Simulation summary

DFT (r2SCAN) predicts that Te on O's site in monoclinic HfO2 [P21/c] (on the O site with 4 Hf neighbours at a mean 2.20 Å, net spin 0 μB at charge +4 and 1 μB at charge +3) (remark: it has rearranged away from the named sites; one charge is never the lowest (negative U); an unsure charge correction) has a ΔQ in the one-dimensional configuration coordinate diagram (+4/+3) of 3.85 amu^½ Å and a maximum ionic displacement between the +4 and +3 charge states of 0.26 Å. hybrid DFT (HSE06) predicts that interstitial Ti (Ti_i) in alpha-GaN (μ_tot(q = +4) = 0 μB, μ_tot(q = +3) = 1 μB) (remark: an unsure charge correction) has a ΔQ in the one-dimensional configuration coordinate diagram (+4/+3) of 1.88 amu^½ Å and a maximum ionic displacement between the +4 and +3 charge states of 0.16 Å. DD-r2SCAN gives Pb incorporated on the Si sublattice (Pb_Si) in β-Si3N4 (μ_tot(q = 0) = 0 μB, μ_tot(q = -1) = 1 μB) (remark: one charge is never the lowest (negative U)) a ΔQ in the one-dimensional configuration coordinate diagram (0/-1) of 1.68 amu^½ Å and a maximum ionic displacement between the 0 and -1 charge states of 0.17 Å. hybrid DFT (HSE06) predicts that a Re substitutional (Re_Si) in diamond cubic Si [Fd-3m] (μ_tot(q = 0) = 1 μB, μ_tot(q = -1) = 0 μB) has a ΔQ in the one-dimensional configuration coordinate diagram (0/-1) of 0.59 amu^½ Å and a maximum ionic displacement between the 0 and -1 charge states of 0.04 Å.